First-principles data

| compound | symmetry | functional | result | measured |
|---|---|---|---|---|
| In2Te | P-3m1 | r2SCAN | mass density 6.35 g/cm³; crystal binding energy relative to isolated atoms 2.64 eV per atom; density of states at the Fermi level 0.29 per eV per atom | In2Te (phase not stated): density 6.47 g/cm³ |
| Gd2Co2GaC | Immm | r2SCAN | mass density 8.26 g/cm³; decomposition energy (negative if stable) 13 meV/atom; crystal binding energy relative to isolated atoms 5.03 eV per atom; density of states at the Fermi level 0.49 per eV per atom | - |
| PdPb2 | I4/mcm | r2SCAN | mass density 12.20 g/cm³; decomposition energy (negative if stable) -3 meV/atom; crystal binding energy relative to isolated atoms 3.46 eV per atom; density of states at the Fermi level 0.50 per eV per atom | - |
| Sr2CaZr3O9 | P4/mmm, No. 123 | r2SCAN+rVV10 | mass density 4.99 g/cm³; decomposition energy (negative if stable) 105 meV/atom; crystal binding energy relative to isolated atoms 6.84 eV per atom | - |
| Sr3PbV12O32 | C2/m | r2SCAN+U | mass density 3.90 g/cm³; decomposition energy (negative if stable) 11 meV/atom | - |
| Li3UO4 | I4/mmm, No. 139 | r2SCAN | mass density 6.42 g/cm³; decomposition energy (negative if stable) -37 meV/atom; crystal binding energy relative to isolated atoms 5.51 eV per atom | - |
| orthoferrite SmFeO3 | Pnma | r2SCAN+U | mass density 7.22 g/cm³; decomposition energy (negative if stable) -27 meV/atom | density 7.26 g/cm³ (orthorhombic) |
| Pd8Bi | I4/mmm, No. 139 | r2SCAN | mass density 12.35 g/cm³; decomposition energy (negative if stable) 4 meV/atom; crystal binding energy relative to isolated atoms 4.03 eV per atom; density of states at the Fermi level 1.02 per eV per atom | - |
| pyrite-type SiAs2 | Pa-3, No. 205 | r2SCAN | mass density 5.32 g/cm³; decomposition energy (negative if stable) 146 meV/atom; crystal binding energy relative to isolated atoms 3.44 eV per atom; density of states at the Fermi level 0.15 per eV per atom | SiAs2 (Pbam): density 4.3 g/cm³ |
| Sc2InC MAX phase | - | r2SCAN | mass density 4.85 g/cm³; decomposition energy (negative if stable) 4 meV/atom; crystal binding energy relative to isolated atoms 5.20 eV per atom; density of states at the Fermi level 0.26 per eV per atom | - |
| Cd3(BO3)2 | P-1, No. 2 | r2SCAN+rVV10 | mass density 5.69 g/cm³; decomposition energy (negative if stable) 9 meV/atom; crystal binding energy relative to isolated atoms 5.01 eV per atom | - |
| ScNbGe | I4/mmm, No. 139 | r2SCAN | mass density 6.18 g/cm³; decomposition energy (negative if stable) 20 meV/atom; crystal binding energy relative to isolated atoms 5.48 eV per atom; density of states at the Fermi level 0.74 per eV per atom | - |